{"compound": "MgSn3O4", "space_group": "C2/m", "system": "sheet, 1 layer", "method": "DFT-r2SCAN", "VBM depth below vacuum [eV]": 5.27}
{"compound": "Mg2SeI2", "space_group": "P-3m1", "system": "sheet, 3 layers", "method": "PBEsol+D3(BJ)", "VBM depth below vacuum [eV]": 6.23}
{"compound": "α-cristobalite germanium oxide (100)", "system": "7.5 Å thick layer", "method": "TM", "VBM depth below vacuum [eV]": 7.65}
{"compound": "CuLuO3 (100)", "space_group": "No. 62", "system": "9.1 Å thick layer", "method": "DFT-HSE06", "VBM depth below vacuum [eV]": 6.96}